First-principles data

Compound, Symmetry, Theory, Unscreened plasma frequency [eV], rms band velocity at the Fermi level [×10⁵ m/s], Resistivity–mean free path product (ρλ) [×10⁻¹⁶ Ω m²], Minimum plasma energy ħω_p [eV], Maximum plasma frequency [eV], ρ_0λ along the best axis [×10⁻¹⁶ Ω m²]
CaCuGe3, I4mm, DFT (r2SCAN), 5.56, 9.72, 18.1, 2.36, 6.60, 13.3
Sc6InAl, P4/mmm, DFT (r2SCAN), 2.68, 3.12, 23.0, 2.67, 2.69, 22.6
CaSn2Te4, Cmcm, r²SCAN+rVV10, 0.72, 3.01, 336, 0.46, 1.05, 161
Ti2FeAu, P4/mmm, DFT (r2SCAN), 4.53, 4.19, 10.6, 2.64, 5.23, 8.14